{"compound": "rhombohedral Ba1 O8 Rh4", "space_group": "R-3m", "method": "r2SCAN meta-GGA", "states at the Fermi level per eV per atom of its element (Ba 5d)": 0.022, "states at the Fermi level per eV per atom of its element (Rh 4d)": 0.64, "states at the Fermi level per eV per atom of its element (O 2p)": 0.20}
{"compound": "trigonal Au3 O2 Rb9", "space_group": "P-3m1", "method": "r2SCAN meta-GGA", "electrons outside the atoms per formula unit": 0.04}
{"compound": "hexagonal Mn1 Zn3", "space_group": "P6_3/mmc", "method": "r2SCAN meta-GGA", "nearest neighbours (Mn–Zn) [Å]": 2.67}
{"compound": "orthorhombic Ti5 Zn1", "space_group": "Cmmm", "method": "r2SCAN meta-GGA", "mean Bader basin volume (Ti) [Å³]": 15.2, "mean Bader basin volume (Zn) [Å³]": 22.7}